DFT results

| compound | theory | result |
|---|---|---|
| B substituting for Si in atomic layer 1 (site 1, coordinated by 1 Ti, 1 Ge and 3 Si) in sample 18 of an amorphous Ti$_{0.50}$(Si,Ge)0.50 contact on Si$_{0.5}$Ge$_{0.5}$ | HSE06 + spin-orbit coupling | segregation energy relative to the bulk -0.86 eV; ΔSBH for electrons 0.190 eV |
| gallium migrating along Si⁰-Si²⁺-O (entry 32, with 2.33 Å Si-Si bond and 138° Si-O-Si angle) at the model E interface between (110) silicon and SiO$_{2}$ | HSE06 (VASP, on relaxed structures, force limit: 0.02, mesh: 3, test path: True) | E$_{mig}$ 0.66 eV |
| SiF$_{2}$-loss channel of F$_{2}$(H$_{3}$SiO)Si–SiF$_{3}$ | MP2 (Psi4) | ΔE$_{rxn}$ 1.215 eV |
| In for Si in plane 1 (site 2, with 1 Ti, 2 Ge and 2 Si as neighbours) at a contact of amorphous Ti0.33(Si,Ge)0.67 on Si0.5Ge0.5, sample 2 | r2SCAN | V$_{doped}$ − V$_{undoped}$ 7.65 Å^3; energy remaining after the dopant is removed 0.00073 eV; magnitude of the residual volume change after removing the dopant 0.12 Å^3 |
| arsenic dopant at void site 2, surrounded by 2 Ti and 4 Si atoms, in an amorphous Ti$_{0.50}$Si$_{0.50}$ contact layer on silicon (wide sample 7) | r2SCAN | V$_{doped}$ − V$_{undoped}$ 19.1 Å^3; energy remaining after the dopant is removed 0.0021 eV; magnitude of the residual volume change after removing the dopant 0.042 Å^3 |
| W Σ3(111) GB + Cl (interstitial, site 2) | r²SCAN (our DFT code, on a learned potential's structure) | specific resistance 2.046 fΩ m² |
| atomic oxygen on the Re monolayer supported on Ir(111) at a strain of +2% | the mean of r²SCAN and BEEF-vdW | adsorption energy of atomic oxygen at 1/4 monolayer coverage -3.55 eV; oxygen adsorption energy for the coverage step from 1/4 to 1/2 ML -3.42 eV; differential E$_{ad}$ of O (θ from 1/2 to 1 ML) -3.11 eV; ΔΦ at 1/4 ML -0.07 eV; perpendicular O–substrate stretch at θ = 1/4 ML 524 1/cm; energy to exchange the top two layers with adsorbed oxygen 0.33 eV atom⁻¹ |
| oxygen on a monolayer of Cu on Ru on Cu(111) at +2.7% strain | the mean of r²SCAN and BEEF-vdW | adsorption energy of atomic oxygen at 1/4 monolayer coverage -2.22 eV; oxygen adsorption energy for the coverage step from 1/4 to 1/2 ML -0.33 eV; energy to exchange the top two layers with adsorbed oxygen -0.56 eV atom⁻¹ |
| As hop via Si2+–O–Si3+ (rough Si(001)/SiO$_{2}$ interface, crossing 30, θ(Si–O–Si) = 171°, ε = +6.0%) | PET-MAD (a learned potential) | energy change ΔE of the diffusion jump 0.190 eV; E$_{mig}$ 1.58 eV |
| HF attack at the (HO)$_{2}$Si site of the hydrogen-terminated Si$_{2}$O$_{2}$ ring | CCSD(T) at the basis limit | energy barrier 0.491 eV; ΔE$_{rxn}$ -1.669 eV |
| C-doped Mo Σ13(510) GB (C_i at site 1 + C_Mo at the tight site) | r²SCAN (our DFT code, on a learned potential's structure, coarse mesh) | segregation energy normalised per defect -1.46 eV; grain boundary excess energy 0.11 J/m2 |
| O/Pd(111) after exposure to 1 L of O$_{2}$ at 700 K | kinetic Monte Carlo on r²SCAN (VASP) | O coverage 0.02 ML |
| oxygen on a monolayer of Tc on Re(0001) | the mean of r²SCAN and BEEF-vdW | adsorption energy of atomic oxygen at 1/4 monolayer coverage -3.70 eV; oxygen adsorption energy for the coverage step from 1/4 to 1/2 ML -3.40 eV; energy to exchange the top two layers with adsorbed oxygen 0.20 eV atom⁻¹ |
| O/Os(0001) system at an applied strain of +5% | BEEF-vdW (Quantum ESPRESSO, free layers: 3, k points: 12, layers: 7) | differential E$_{ad}$ of O (θ from 1/2 to 1 ML) -1.83 eV |
| AlH + H$_{3}$CH$_{2}$Si–OH insertion reaction | MP2 (PySCF, basis: jun-cc-pV(Q+d)Z) | E(TS) − E(separated reactants) for insertion 11.20 kJ mol⁻¹ |
| a Σ3(112) grain boundary in W with H in hole 1 and H in hole 3 | LDA (CP2K, on a learned potential's structure, mesh ang: 28, transmission mesh ang: 130) | specific resistance 1.116 fΩ m² |
| Ge diffusion jump via O-Sn-O, with Sn occupying the Si⁴⁺ site, in SiO$_{2}$/Si(110) interface model B (around site 9, ∠Si-O-Si = 130° and 122°) | HSE06 | energy change ΔE of the diffusion jump 0.350 eV |
| O/Co(0001) system at an applied strain of +1.5% | the mean of r²SCAN and BEEF-vdW | adsorption energy of atomic oxygen at 1/4 monolayer coverage -2.66 eV; ΔΦ at 1/4 ML 0.64 eV; energy to exchange the top two layers with adsorbed oxygen 0.00 eV atom⁻¹ |
| Si-site Sb impurity in the amorphous overlayer of Ti$_{0.50}$(Si,Ge)0.50/Si$_{0.5}$Ge$_{0.5}$ contact sample #3 (site #4, neighbors Ti ×5, Ge ×1, Si ×1) | HSE06 (VASP, unrelaxed, k points: 2, spin orbit: False) | segregation energy relative to the bulk -1.30 eV; ΔSBH for electrons -0.059 eV |
| Al migrating via a 137° Si⁴⁺-O-Si⁴⁺ linkage (across linkage 27) in model B of the amorphous SiO$_{2}$ network | HSE06 (VASP, on relaxed structures, arrangements: 3, cutoff ev: 600, fock grid: Normal, mesh: 1) | energy change ΔE of the diffusion jump -0.01 eV |
| oxygen adsorbed on +2%-strained Al(111) with a subsurface Mo layer | HSE06 (our DFT code, free layers: 2, k points: 12, layers: 4) | adsorption energy of atomic oxygen at 1/4 monolayer coverage -4.17 eV; ΔΦ at 1/4 ML -0.05 eV |
| single Ge hop via Si⁰-Si²⁺-O (Si(001)/SiO$_{2}$ interface, model A, entry #38, r(Si-Si) = 2.34 Å, θ(Si-O-Si) = 143°) | HSE06 (VASP, on a learned potential's structure, mesh: 2) | formation energy E$_{f}$ relative to the atom in bulk crystalline Si 5.20 eV |
| substitutional tin impurity at the a-Ti$_{0.33}$(Si,Ge)0.67-on-Si$_{0.5}$Ge$_{0.5}$ contact (sample 4, atomic plane 3, Si site 1, first shell of 3 Ge and 1 Si) | HSE06 + spin-orbit coupling | segregation energy relative to the bulk 0.03 eV; ΔSBH for electrons 0.013 eV |
| Mo Σ3(112) GB with a vacancy at the tight site (2× supercell) | r²SCAN (our DFT code, on a learned potential's structure, lead ang: 30, mesh ang: 28, transmission mesh ang: 130) | specific resistance 0.903 fΩ m² |